Computed values

When N on O's site next to Sn on In's site in bixbyite In2O3 (space group Ia-3) (charge +1, spin 1/2, on the In site with 6 O at a mean 2.18 Å, about C1 symmetry, nucleus: O with 4 In at 2.10 to 2.24 Å, 2.92 Å from the atom with the most spin) is calculated with PBEsol on HSE06 geometries, the isotropic ¹⁷O hyperfine coupling a is -3.12 MHz, the axial ¹⁷O hyperfine coupling b (A∥ = a + 2b) is -8.03 MHz, the quadrupole coupling eQVzz/h of ¹⁷O is -2.40 MHz and the net spin on the atom (in its Voronoi cell) is 0.046 electrons.
When an ordered monolayer of the thiol C11H25NS (R-SH → RS* + H*, R = 11-aminoundecyl, H* on a surface anion) on bare rutile TiO2(110) is calculated with BEEF-vdW on rev-vdW-DF2 geometries (remark: not checked against measurements; sensitive to the slab's thickness; a small difference, which magnifies errors; at one density or more, protons moved, so the layer isn't quite the equation's product), the reaction energy per added molecule (on going from 2.61 to 3.49 per nm², negative if favourable) is -0.7 eV.
We ran r2SCAN on calcium incorporated on the silicon sublattice in titanium silicon carbide (space group P6_3/mmc, no. 194) (remark: not checked against measurements) and found that its solution energy (against bulk Ca and bulk Si) is 2.81 eV.
When Ti(NH3)CpCl adsorbed on N/Ti-terminated TiN(100) is calculated with optB88-vdW//rev-vdW-DF2 (remark: the same calculation in rev-vdW-DF2 missed its lab check), the formation energy (against Ti(s), CH4(g), HCl(g), NH3(g) and H2(g)) is 1.37 eV.
We ran r2SCAN on β-phase Ga2O3 (C2/m) at a doping level of 1.6×10²¹ cm⁻³ (Te substituting for 4.17% of the Ga atoms) (periodic array of neutral dopants, site beside 6 O, at the undoped r2SCAN lattice, site symmetry m, no spin-orbit coupling) (remark: not checked against measurements; another form is close in energy, and other methods may prefer it) and found that its calculated gap between the doped cell's filled and empty bands (at the sampled k-points) is 0.070 eV.
We ran r2SCAN+rVV10//rev-vdW-DF2 on the reaction SiH3N(CH3)2* → N(CH3)2* + SiH3* on Si-terminated NbSi2(10-12) precovered with 5.2 I per nm² (1.53 nm² cell) (remark: the same calculation in rev-vdW-DF2 missed its lab check on clean surfaces' barriers; an adsorbed state may be short-lived; the layer rearranges into a higher form than its reference, and a lower one may exist; further bonds break past the saddle) and found that its activation barrier from the adsorbed reactant is 1.64 eV.
When the reaction cyclo[CH2CH2CH2CHCH]* → cyclo[CH2CH2CHCHCH]* + H* on Al-terminated Ni2Al3(10-11) is calculated with rev-vdW-DF2, the C-H distance in the transition state (breaking bond) is 1.84 Å, the magnitude of the transition state's imaginary frequency (rigid slab) is 532 cm-1, the net Bader charge on the adsorbate in the transition state is -1.49 e and the zero-point correction to the forward barrier is -0.16 eV.
We ran HSE06 on r2SCAN geometries on an O atom (bonded to 1 In and 2 Ga; 2.78 Å from the defect) at interstitial H (charge +1; as a hydroxyl; nearest metals Ga at 2.4 Å, Ga at 2.5 Å, In at 2.5 Å, Ga at 2.6 Å and In at 2.8 Å) in amorphous In-Ga-O with In:Ga = 1:2 (remark: such values missed their lab check; a learned potential made the glass) and found that its quadrupole coupling C_Q of ¹⁷O is 6.09 MHz.
We ran r2SCAN+rVV10//rev-vdW-DF2 on the reaction Cu(P(CH3)3)Cp(g) + 1/2 HCHO(g) → Cu(s) + CpH(g) + P(CH3)3(g) + 1/2 CO(g) (remark: this method missed its lab check, putting depositions too far uphill) and found that its electronic reaction energy is -0.08 eV, its reaction free energy with each gas at 1 bar (200 °C) is -0.77 eV, its reaction free energy with each gas at 1 bar (300 °C) is -0.90 eV and its reaction free energy with each gas at 1 bar (400 °C) is -1.02 eV.
We ran r2SCAN+rVV10 on the band of the skeletal bend at SiH2 bonded to N and O (mixed with the skeletal bend at C bonded to three C and N; rock of CH3 bonded to C; one mode per cell) at the reacting site before the step O-H* + O-SiH2(NHtBu)* → (O)2SiH2* + tBuNH2 (earlier: SiH2(NHtBu)2 binds at O-H and loses NHtBu as tBuNH2) on OH-terminated amorphous InGaZnO4 (6.9 OH nm⁻²) (1.2 nm² cell) (remark: one small patch, and a learned potential made the glass) and found that its share of the named motion in the band is 32 %.
We ran RPBE at r2SCAN's lattice on a silicon–zirconium defect pair (Si_Y–Zr_Y) in cubic yttrium oxide (space group Ia-3, no. 206) (charge 0, C1 symmetry) and found that its mean distance from Si to 3 O neighbours (for the defect's Si) is 1.716 Å.
We ran DD-PBE0 on HSE06 geometries on technetium incorporated on the magnesium sublattice in periclase (magnesium oxide) (charge +2, spin 3/2, about Oh symmetry, nucleus: Mg with 6 O at 2.05 to 2.15 Å, 3.04 Å from the atom with the most spin, mean of 12 alike) and found that its quadrupole coupling eQVzz/h of ²⁵Mg is -2.13 MHz and its net spin on the atom (in its Voronoi cell) is 0.001 electrons.